We ran SevenNet-0 (machine-learned potential) on CoNiSi2 [P4/mmm] (remark: doubtful: it relaxed to a cell whose proportions differ from the given one's by over 8%) and found that its formation energy is -0.40 eV/atom. We ran PBE on MoGeSi [P21/m] and found that its formation energy is -0.31 eV/atom. When a sheet of HfSeTe [P3m1] (1 layer) is calculated with r2SCAN+rVV10 (remark: doubtful: it includes the strain energy of another functional's geometry), the formation energy is -1.17 eV/atom. We ran r2SCAN on PdSe [P63/mmc] (remark: doubtful: it includes the strain energy of another functional's geometry) and found that its formation energy is -0.29 eV/atom. We ran PBE on SiSn [P63/mmc] (remark: doubtful: it includes the strain energy of another functional's geometry) and found that its formation energy is 0.40 eV/atom. We ran PBEsol on Mn2Pt2SnSb [R3m] and found that its formation energy is -0.30 eV/atom. We ran PET-MAD-S 1.6 (machine-learned potential) on ZrHfS4 [Imma] and found that its formation energy is -1.83 eV/atom. We ran SCAN on VTaFe2O8 [Amm2] (remark: doubtful: it includes the strain energy of another functional's geometry) and found that its formation energy is -2.26 eV/atom. When SiC [Pmma] is calculated with r2SCAN, the formation energy is 0.15 eV/atom. Experiment gives SiC (phase not stated) a formation enthalpy of -65.3 kJ/mol (298 K, marked uncertain). We ran PBEsol on AlGa3In2As6 [Cm] and found that its formation energy is -0.28 eV/atom. We ran PBE+D3 on Au2BaO4 [I41/a] and found that its formation energy is -1.14 eV/atom. We ran PBE on ZrHf2La4O12 [R-3] (remark: doubtful: it includes the strain energy of another functional's geometry) and found that its formation energy is -3.54 eV/atom. When Ni4HfP2 [P42/mnm] is calculated with r2SCAN, the formation energy is -0.81 eV/atom. We ran PET-OMat-S (machine-learned potential) on BiRu3Hf3AsP [P-6] and found that its formation energy is -0.59 eV/atom. When ZrHf2CN2 [P-3m1] is calculated with optB88-vdW (remark: doubtful: it includes the strain energy of another functional's geometry), the formation energy is -1.78 eV/atom. We ran PBEsol on Nb2TaK3O9 [Cmmm] and found that its formation energy is -2.66 eV/atom.